crystal & symmetry & case & theory & density of states within about 0.4 eV of the Fermi level [states/eV per atom] \\
\hline
Na3B20 & P2/m & F substituting for B (site 2 of 6), 1 in 40 & r2SCAN & 0.080 \\